Computed values

- B3 In1 N1 P3 [Pm, No. 6], at 9 GPa: PBEsol D(E) averaged from about 0.2 eV below to about 0.2 eV above E_F 0.202 states/eV per atom
- Au1 Bi1 [Cmmm, No. 65], on the lattice of AuIn: PBEsol D(E) averaged from about 0.2 eV below to about 0.2 eV above E_F 0.381 states/eV per atom, average v_F 12.16 10⁵ m/s